First-principles data

compound	space group	system	theory	remark	quadrupole coupling eQVzz/h of ¹⁷O [MHz]
monoclinic hafnium dioxide	P2_1/c	Mg–C defect pair (Mg_Hf–C_O), charge -1, spin 1/2, on the O site with 3 Hf at a mean 2.08 Å, about C1 symmetry, nucleus: O with 4 Hf at 2.15 to 2.22 Å, 2.65 Å from the atom with the most spin	r2SCAN on HSE06 geometries	this charge is never the stable one; the sign means little, as η is near 1	0.94